Simulation summary

crystal; space group; system; method; root-mean-square displacement of Al along one axis at 298 K by r2SCAN [Å]
Th2Ga4Al3; Cmce; element: Al; r2SCAN, harmonic; 0.099